{"formula": "Ti(CH3CH(CH2)O)(CH3CH(CH3)O)3 adsorbed on Si/Ti-terminated C54-TiSi2(131) (axes a < b < c)", "xc": "rev-vdW-DF2", "nearest surface Ti distance from adsorbate O [Å]": 1.98, "maximum C-C bond length within the adsorbate [Å]": 1.53, "maximum Ti-O bond length within the adsorbate [Å]": 2.03, "maximum C-O bond length within the adsorbate [Å]": 1.46}
{"formula": "Si(OEt)4 adsorbed on bare TiN(111), ending in Ti", "case": "coverage 0.68 per nm², intact", "xc": "r2SCAN+rVV10", "remark": "the slab's magnetism is unchecked; the slab's magnetism is probably much exaggerated; at best metastable, as a reacted form is lower in r2SCAN+rVV10", "minimum O-Ti distance between adsorbate O and surface Ti [Å]": 2.10, "largest Δd(Si-O) on adsorption [Å]": 0.080, "largest Δd(C-O) on adsorption [Å]": 0.032}